First-principles data

| Formula | Space group | System | Theory | Bulk modulus B0 [GPa] |
|---|---|---|---|---|
| Ca2SiN2Cl2 | C2/m | at 2 GPa | PET-OMat-S (machine-learned potential) | 52 |
| Li2TaSbO6 | R-3 | - | DFT-PBE | 147 |
| TaHf2C3 | Immm | - | PET-MAD-S 1.6 (machine-learned potential) | 235 |
| MgLiP | Pnma | - | DFT-PBE | 58 |